Calculated properties

We ran DFT (r2SCAN) on HfTi2Ir2In3 in Amm2 and found that its E_form is -0.6 eV per atom.
We ran r2SCAN+U on Rb2UCl5 in Pnma and found that its E_form is -2.3 eV per atom.
We ran r2SCAN+rVV10 on SnTe₂Se in Cmcm and found that its E_form is -0.2 eV per atom.
We ran DFT (r2SCAN) on BaTiSiO₅ in C2/c and found that its E_form is -3.2 eV per atom.
We ran r2SCAN+rVV10 on C13H18N2O4 in P-1 and found that its E_form is -0.3 eV per atom.
When Ba₃Au₃In₈ in Immm is calculated with DFT (r2SCAN), the E_form is -0.5 eV per atom.
When CaEuAu2In4 in Amm2 is calculated with DFT (r2SCAN), the E_form is -0.6 eV per atom.
When Na2HfSe3 in C2/m is calculated with DFT (r2SCAN), the E_form is -1.5 eV per atom.